Simulation summary

compound & system & theory & remark & log10 of the net rate per site in s⁻¹ at 150 °C, ignoring competing reactions & log10 of the net rate per site in s⁻¹ at 250 °C, ignoring competing reactions & log10 of the net rate per site in s⁻¹ at 350 °C, ignoring competing reactions & log10 of the net rate per site in s⁻¹ at 450 °C, ignoring competing reactions \\
\hline
OH-terminated amorphous HfO₂ (6.7 OH nm⁻²) & reaction C2H5S* + H2O → EtSH + OH* at a full inhibitor layer of ethanethiol (bound by EtSH + OH* → C2H5S* + H2O; 3.3 per nm²), 1.19 nm² surface unit cell, gas-phase pressure of 10 Pa & transition-state theory on r²SCAN+rVV10 & this method missed its lab check on layers' densities and losses; one patch of a glass that a learned potential made; the reference surface relaxed to a lower form; the saddle may be that of another motion & 0.4 & 0.3 & 0.3 & 0.3 \\